DFT results

Crystal & Space group & Case & Theory & Remark & Result \\
\hline
triclinic MgHgSi$_2$As$_3$P & P1, triclinic & - & MGGAC & - & hole effective mass (harmonic mean over directions) 0.360 m_0 \\
trigonal Sn$_3$Ge$_8$Pb & P3m1, trigonal & - & PBEsol & - & G$_{Hill}$ 29.49 GPa; polycrystalline Young's modulus (Hill) 74.81 GPa; elastic tensor component C$_{11}$ 94.44 GPa; elastic tensor component C$_{12}$ 38.03 GPa; elastic tensor component C$_{13}$ 25.70 GPa; elastic tensor component C$_{33}$ 117.4 GPa \\
tetragonal Zn$_2$STe & I$\bar{4}$2d, tetragonal & - & r2SCAN & - & E$_f$ -0.74 eV per atom \\
LaPtGa3 & I4mm & - & PBEsol & - & electronic density of states near the Fermi level (within about 0.2 eV) 0.454 states/eV per atom; G$_{Hill}$ 38.30 GPa; polycrystalline Young's modulus (Hill) 101.8 GPa; elastic tensor component C$_{11}$ 140.5 GPa; elastic tensor component C$_{12}$ 65.62 GPa; elastic tensor component C$_{13}$ 84.11 GPa \\
cubic Mo$_6$GaSb & Pm$\bar{3}$, cubic & - & r2SCAN & - & resistivity ρ at 300 K 16.7 μΩ cm \\
Ba3P6N8O6 & P-3 & - & HSE06+BSE & - & RI at 589 nm (incl. excitons) 1.977 \\
hexagonal V$_4$N$_2$AsSb & P$\bar{6}$m2, hexagonal & fixed Ti$_4$N$_2$AsSb cell & HSE06 & - & calculated E$_{gap}$ 0.00 eV \\
hexagonal YHBrI & P6$_3$mc, hexagonal & - & rVV10 & - & CBM effective mass 0.86 m_0 \\
trigonal AlPGeS & P3m1, trigonal & - & r2SCAN+D3(BJ) & - & lowest q = 0 optical phonon frequency ν$_{opt}$ (minus sign if imaginary) 84.39 cm⁻¹ \\
rhombohedral In$_2$Al$_3$N$_5$ & R3m, rhombohedral & pressurized to 10 GPa & PBEsol & doubtful & static dielectric constant κ 9.8 \\
tetragonal BaMg$_4$Ga$_2$Al & P4/mmm, tetragonal & - & HSE06 & - & E$_f$ -0.19 eV per atom \\
tetragonal Li$_3$AgCl$_4$ & I$\bar{4}$2m, tetragonal & - & HSE06 & - & calculated direct band gap 5.099 eV \\
tetragonal AlGa$_2$PAs$_2$ & I$\bar{4}$m2, tetragonal & - & TPSSh & - & calculated direct band gap 2.080 eV \\
orthorhombic Sr$_3$PbO$_4$ & Amm2, orthorhombic & - & LDA & without LO-TO splitting & highest phonon wavenumber at q = 0 (without LO–TO splitting) 305 cm⁻¹ \\
Ba3SrN4Cl2 & P1 & - & HSE06 & - & E$_f$ -1.21 eV per atom \\
rhombohedral SnCdS$_2$ & R$\bar{3}$m, rhombohedral & - & HSE06 & - & calculated E$_{gap}$ 0.84 eV \\
cubic ScZrRuFe & F$\bar{4}$3m, cubic & (001) biaxial strain, ε = -1.5% & r2SCAN & without LO-TO splitting & highest phonon wavenumber at q = 0 (without LO–TO splitting) 277 cm⁻¹ \\
tetragonal MoCuAl & P4/nmm, tetragonal & - & PBEsol & - & resistivity ρ at 300 K 24.3 μΩ cm \\
cubic ScCo$_2$Sn & Fm$\bar{3}$m, cubic & pressurized to 5 GPa & r2SCAN & - & calculated E$_{gap}$ 0.00 eV \\
Pb3Zn2HgTe6 & C2/m & on the lattice of Pb3Sn2HgTe6 & PBEsol & - & electronic density of states near the Fermi level (within about 0.4 eV) 0.266 states/eV per atom \\
rhombohedral KFeF$_6$ & R$\bar{3}$m, rhombohedral & - & B3LYP & - & average volume per atom 15.1 A^3/atom \\
orthorhombic Ba$_3$La & Cmmm, orthorhombic & - & HSE06 & - & average volume per atom 56.8 A^3/atom \\
cinnabar-type HgO & - & uniaxially strained by +2.4% along [0001] & rVV10 & - & lowest q = 0 optical phonon frequency ν$_{opt}$ (minus sign if imaginary) 35.33 cm⁻¹ \\
CuAu-I-type PtMn & - & - & rev-vdW-DF2+SOC & - & magnetic moment 0.00 μ_B/atom \\
orthorhombic MgHg$_2$Te$_3$ & Imm2, orthorhombic & pressurized to 2 GPa & GW (G0W0@HSE06) & - & calculated E$_{gap}$ 1.40 eV \\
trigonal BeS & P$\bar{3}$m1, trigonal & fixed BeSe cell & rVV10 & - & lowest q = 0 optical phonon frequency ν$_{opt}$ (minus sign if imaginary) 160.2 cm⁻¹ \\
tetragonal NbAl$_2$Mn$_3$ & P4/mmm, tetragonal & - & PET-OMat-S (machine-learned potential) & - & average volume per atom 13.5 A^3/atom \\
trigonal SnGe$_{12}$Si$_3$ & P3m1, trigonal & - & r2SCAN & - & lowest q = 0 optical phonon frequency ν$_{opt}$ (minus sign if imaginary) 33.86 cm⁻¹ \\
cubic Os$_3$Al & Fm$\bar{3}$m, cubic & - & MACE-MPA-0 (machine-learned potential) & without LO-TO splitting & highest phonon wavenumber at q = 0 (without LO–TO splitting) 228 cm⁻¹ \\
hexagonal BaSb & P$\bar{6}$m2, hexagonal & - & B3LYP & - & calculated E$_{gap}$ 1.15 eV \\
rhombohedral ZnInAsTe & R3m, rhombohedral & fixed ZnInAsSe cell & N12-SX & - & calculated direct band gap 1.386 eV \\
cubic VF$_3$ & Pm$\bar{3}$m, cubic & - & PBEsol & - & lowest q = 0 optical phonon frequency ν$_{opt}$ (minus sign if imaginary) 181.4 cm⁻¹ \\